compound & symmetry & functional & result \\
\hline
tetragonal spinel copper manganite & - & r2SCAN+U & interband ε2 (3 eV) 1.9; interband ε2 (5 eV) 4.0 \\
UNiGa & P-62m & r2SCAN & interband ε2 (0.5 eV) 54; interband ε2 (0.75 eV) 43; interband ε2 (1 eV) 42; interband ε2 (1.25 eV) 38; interband ε2 (1.5 eV) 35; interband ε2 (2 eV) 28 \\
NiCu$_{3}$ & P4/mmm & r2SCAN & interband ε2 (3 eV) 9.4; interband ε2 (5 eV) 5.1 \\
NaAg$_{2}$ & Fd-3m & r2SCAN & interband ε2 (3 eV) 2.3; interband ε2 (5 eV) 2.3 \\
BaIrAl$_{3}$ & Pm-3m & r2SCAN & interband ε2 (3 eV) 19; interband ε2 (5 eV) 6.8 \\
FeIr3 & I4/mmm & r2SCAN & interband ε2 (0.5 eV) 88; interband ε2 (0.75 eV) 76; interband ε2 (1 eV) 68; interband ε2 (1.25 eV) 58; interband ε2 (1.5 eV) 54; interband ε2 (2 eV) 42 \\
Hf$_{3}$Zr$_{2}$ & Cmcm & r2SCAN & interband ε2 (3 eV) 18; interband ε2 (5 eV) 6.9 \\
SrCaMg2In4 & R-3m & r2SCAN & interband ε2 (0.5 eV) 41; interband ε2 (0.75 eV) 30; interband ε2 (1 eV) 49; interband ε2 (1.25 eV) 46; interband ε2 (1.5 eV) 32; interband ε2 (2 eV) 25 \\
Y$_{3}$IrAg$_{2}$In$_{3}$ & P-62m & r2SCAN & interband ε2 (0.5 eV) 57; interband ε2 (0.75 eV) 48; interband ε2 (1 eV) 26; interband ε2 (1.25 eV) 17; interband ε2 (1.5 eV) 14; interband ε2 (2 eV) 19 \\
Y4SiBiSe2 & P2/m & r2SCAN+rVV10 & interband ε2 (0.5 eV) 0.90; interband ε2 (0.75 eV) 0.26; interband ε2 (1 eV) 1.6; interband ε2 (1.25 eV) 5.6; interband ε2 (1.5 eV) 7.9; interband ε2 (2 eV) 9.9 \\
Zr2CuN & Cmcm & r2SCAN & interband ε2 (3 eV) 10; interband ε2 (5 eV) 8.5 \\
LaYPt$_{4}$ & F-43m & r2SCAN & interband ε2 (0.5 eV) 62; interband ε2 (0.75 eV) 68; interband ε2 (1 eV) 49; interband ε2 (1.25 eV) 26; interband ε2 (1.5 eV) 27; interband ε2 (2 eV) 31 \\
Zr5Co2Ir & I4/mcm & r2SCAN & interband ε2 (3 eV) 18; interband ε2 (5 eV) 10 \\
Zr$_{6}$PtAl$_{2}$ & P-62m & r2SCAN & interband ε2 (0.5 eV) 47; interband ε2 (0.75 eV) 32; interband ε2 (1 eV) 23; interband ε2 (1.25 eV) 20; interband ε2 (1.5 eV) 21; interband ε2 (2 eV) 23 \\
Ba2Au3Zn4Bi & P-4m2 & r2SCAN & interband ε2 (3 eV) 10; interband ε2 (5 eV) 6.0 \\
ScTaC & Pmmn & r2SCAN & interband ε2 (0.5 eV) 27; interband ε2 (0.75 eV) 28; interband ε2 (1 eV) 33; interband ε2 (1.25 eV) 27; interband ε2 (1.5 eV) 24; interband ε2 (2 eV) 15 \\